Computed values

We ran ωB97M-V//ωB97X-D3(BJ) on the gas-phase ligand exchange InCl3 + SiH2I2 → InCl2I + SiH2ClI (remark: not checked against measurements) and found that its H(products) − H(reactants) at 298 K is -44.7 kJ/mol, its Gibbs free energy change for the reaction at 100 °C and 1 bar is -49.5 kJ/mol, its Gibbs free energy change for the reaction at 200 °C and 1 bar is -50.8 kJ/mol, its Gibbs free energy change for the reaction at 300 °C and 1 bar is -52.0 kJ/mol and its Gibbs free energy change for the reaction at 400 °C and 1 bar is -53.3 kJ/mol.

When Zn on Al's site next to interstitial H in α-Al2O3 (space group R-3c) (net spin 1 μB at charge -1 and 0 μB at charge -2) is calculated with HISS (remark: one charge is never the lowest (negative U); the pair isn't bound at some charges; this method missed its lab check), the E(−/2−) - E_VBM is 5.90 eV and the E_CBM - E(−/2−) is 3.55 eV.

We ran PBEsol + Boltzmann transport on orthorhombic CoYSi2 (space group Cmcm, #63) (remark: the same calculation in r2SCAN missed its lab check) and found that its a-axis phonon-limited resistivity at 373 K is 26.5 μΩ cm, its b-axis phonon-limited resistivity at 373 K is 91.4 μΩ cm, its ρ_ph along the c axis at 373 K is 20.0 μΩ cm and its orientationally averaged phonon-limited resistivity at 373 K is 30.4 μΩ cm.

We ran transition-state theory on r2SCAN+rVV10 on one Al atom adsorbed on the Ir(111) slab with an applied equibiaxial tensile strain of 3% (remark: not checked against measurements; the program warned about an electronic state) and found that its site-to-site jump frequency per path along the easiest direction at 25 °C is 4e+06 s⁻¹, its site-to-site jump frequency per path along the easiest direction at 100 °C is 6.7e+07 s⁻¹, its site-to-site jump frequency per path along the easiest direction at 250 °C is 1.7e+09 s⁻¹ and its site-to-site jump frequency per path along the easiest direction at 400 °C is 1e+10 s⁻¹.

When the recoil ejection of HfS4 from the surface of reconstruction of clean monoclinic HfO2(001) in which S was then put in place of O at 8.5 per nm² (kick along the outward normal to the group HfS4 as a whole with ligands that it shared with its neighbours, which has 2 Hf-O and 7 S-Hf bonds to the surface and whose Hf lies 1.38 Å below the highest atom, 1.06 nm² cell at 0 K) is calculated with r2SCAN (remark: on a coarse k-mesh that may miss the band edges), the calculated initial band gap of the slab (before the kick) is 2.51 eV.

When a Zn atom (bonded to 4 O at 1.92 to 2.05 Å) in amorphous mixed oxide of indium, gallium and zinc in the atomic proportions 1:1:2 (defect-free, quenched sample 8) is calculated with r2SCAN with semicore states (remark: such values missed their lab check; a learned potential made the glass), the ⁶⁷Zn C_Q is -24.8 MHz.

When the gas-phase dissociation Ni(allyl)(hfac)⁺ (rearranged) → Ni(hfac)⁺ + allyl (hfac: hexafluoroacetylacetonato) is calculated with ωB97M-V//ωB97X-D3(BJ) (remark: not checked against measurements), the dissociation energy at 0 K is 2.52 eV.

When the silicon-nitrogen pair (Si_Ga–N_O) in monoclinic IGZO (space group P2/m, #10) (with its cations ordered, on the O site with 2 Ga + 2 Zn neighbours at a mean 2.03 Å, net spin 1 μB at charge +3 and 0 μB at charge +2) is calculated with r2SCAN + one-dimensional multiphonon theory with HSE06 coupling (remark: the pair isn't bound at some charges; one charge would lose its carrier to a band; from an extrapolated curve; such values missed their lab check badly, and real capture can be far faster), the direct non-radiative multiphonon capture cross-section for electrons at 300 K, defect initially in charge state +3 is 1.5e-14 cm².

When Ru(C2H5)Cp(CO)2* → Ru(CH3CH)Cp(CO)2* + H* on Ru(10-15) precovered with 4.1 C2H5 per nm² (1.69 nm² cell) is calculated with harmonic transition-state theory on optB88-vdW//rev-vdW-DF2 (remark: the same calculation in rev-vdW-DF2 missed its lab check on clean surfaces' barriers; any barrier to entering the layer is left out; may be too fast, as any rise to the separated fragments isn't counted), the log10 γ (reaction probability per gas-phase collision with the surface, no blocking by the layer, 300 °C) is 0.0.

We ran r2SCAN on the Mn_Mo-H_i pair in cubic molybdenum (space group Im-3m, #229) (108-site supercell, 2.80 Å apart, sharing 2 host neighbours, H beside 4 Mo) (remark: the functionals find different magnetic states; this functional magnetizes the host in some of these cells, perhaps spuriously) and found that its μ(Mn) is 3.51 Bohr magnetons and its μ(H) is 0.00 Bohr magnetons.

We ran r2SCAN with HSE06 band edges on a tungsten dopant on a germanium site in rutile germania (remark: spin-orbit coupling matters here, and is left out; less sure for a partly filled d or f shell; the host's gap may be too narrow) and found that its E(2+/+) - E_VBM is 1.62 eV and its E_CBM - E(2+/+) is 2.14 eV.

We ran DD-PBE0 on HSE06 geometries on an iridium dopant on a zirconium site in monoclinic zirconium dioxide (space group P2_1/c, #14) (charge -2, spin 1/2, about C1 symmetry, nucleus: Zr with 7 O at 2.05 to 2.34 Å, 3.63 Å from the atom with the most spin) (remark: hardly checked against measurements for such a metal; this charge is never the stable one; the isotropic part is numerically unsure by about 3 MHz; the isotropic part lacks core polarization) and found that its a_iso(⁹¹Zr) is -11.3 MHz.

We ran rev-vdW-DF2//r2SCAN+rVV10 on the reaction Cd* + 2 F* + CO(g) → Cd vacancy + CdF2(CO)(g) at a top Cd atom (originally bonded to 7 F) on CdF2(111) (1.50 nm² cell) (remark: not checked against measurements) and found that its ΔE_rxn per atom removed (overall reaction) is 3.61 eV.

We ran LDA on r2SCAN+rVV10 geometries on a free-standing (001) film of 6 cation layers cut from monoclinic (P21/c) HfO2 (2×1 cell, bare, doped with 2 Lu for Hf and 1 O vacancy per 53 Å² cell, dopants in the middle layers) (remark: not checked against measurements) and found that its ΔE_sol for host + bixbyite Lu2O3 → Lu-doped host + monoclinic HfO2 is 0.755 eV per Lu and its absolute change in vacuum-level offset upon doping is 0.17 eV.

When Si surface vacancy on MoSi2(112) (C11b, Si-terminated) (top atoms shifted to the lowest form found in the cut's own cell) is calculated with RPBE (remark: the same calculation in r2SCAN missed its lab check on pure metals' adatoms; may depend on the cell's size; this form of the face wouldn't be stable in equilibrium), the migration energy along [11-1] is 0.94 eV and the barrier height for migration crosswise to [11-1] is 0.20 eV.

When [Pt(SO4)2(H2O)2]²⁻(aq) (square planar, singlet, ligand bound by 2 sulfuryl O; ligand, in any protonation state: sulfate) is calculated with ωB97M-V/SMD//B3LYP-D4 with no outer waters, the HOMO level is -9.326 eV, the LUMO level (possibly a diffuse orbital) is 0.655 eV, the continuum solvation energy is -863.1 kJ/mol and the dipole moment (origin at the center of mass) is 22.43 D.

We ran HISS on interstitial H near the interface of SiO2 on relaxed Si0.75Ge0.25(001) (5.8 Å into the amorphous SiO2 from interface 2, bonded to 1 O at charge +1, bonded to 1 Si at charge -1) (remark: one site in one model; its depth differs with its charge; the same calculation in HSE06 missed its lab check) and found that its effective U for charge state 0 is -1.17 eV.

When initially bare GaN(10-10), after replacing 1.0 N per nm² by 3 Br each (0.99 nm² cell) is calculated with r2SCAN+rVV10, the back bonds broken per computational cell is 0.

When the magnesium-aluminum pair (Mg_Ga–Al_Ga) in β-gallium(III) oxide (space group C2/m, #12) (charge 0, spin 1/2, on the Ga site with 6 O at a mean 2.00 Å and the Ga site with 6 O at a mean 2.00 Å, about C1 symmetry, nucleus: O with 3 Ga at 1.84 to 1.96 Å, 3.05 Å from the atom with the most spin) is calculated with r2SCAN on HSE06 geometries, the ¹⁷O quadrupolar coupling constant C_Q is 4.28 MHz and the N↑ − N↓ in the atom's Voronoi cell is 0.036 electrons.

We ran PBEsol on polar orthorhombic (Pca21) Hf0.5Zr0.5O2 with Ba on 6.25% of the cation sites and compensating vacancies on 3.12% of the O sites (clamped to the polar phase's (111) plane at +2% biaxial strain, in its own lowest orientation, one quasi-random Hf15Zr15Ba2O62 cell) (remark: not checked against measurements; the polar phase is strongly distorted; the best-oriented polar phase is strongly distorted) and found that its energy above the polar Pca2_1 film is 0.0 meV per formula unit.

We ran transition-state theory on r2SCAN+rVV10 with RPBE's prefactor on a single germanium atom on the (100) face of nickel (remark: this method missed its lab check on barriers) and found that its site-to-site jump frequency per path along the easiest direction at 25 °C is 0.31 s⁻¹, its site-to-site jump frequency per path along the easiest direction at 100 °C is 130 s⁻¹, its site-to-site jump frequency per path along the easiest direction at 250 °C is 130000 s⁻¹ and its site-to-site jump frequency per path along the easiest direction at 400 °C is 5.8e+06 s⁻¹.

We ran r2SCAN on Au at the Ru(0001)/O-terminated α-quartz SiO2(0001) coincidence interface (substituting on the most compressed Ru site, one solute atom per 0.82 nm², matched at 13:4 surface cells, rotated by 13.9°, SiO2 strained by -0.9% and -0.9%) (remark: not checked against measurements; an idealized interface, with no sites tried inside the SiO2) and found that its segregation energy relative to a substitutional site in bulk Ru (negative = favorable segregation) is -0.18 eV.

When N on O's site with added H near the interface of amorphous SiO2 on amorphous InGaZnO4 (6.5 Å into the amorphous InGaZnO4 from interface 1) is calculated with HISS (remark: one site in one model; includes a wider rearrangement of the stack; its depth differs with its charge; not checked against measurements), the binding energy E_b referenced to an isolated H atom, positive for a bound state, with the defect charge unchanged at +1 is 3.58 eV.

We ran B3LYP-D4/C-PCM on Si nitride Si-N bond cleavage by OH⁻ (Si(NH2)2(OH)-NHSiH3 cluster, aqueous phase) (2 further explicit waters, etchant at 1 mol/L, associative path) (remark: this method missed its lab check; ωB97M-V's Si-N barriers are far below those from measured etch rates) and found that its rise in G at 25 °C evaluated between the same two points as the ωB97M-V barrier is 73.8 kJ/mol.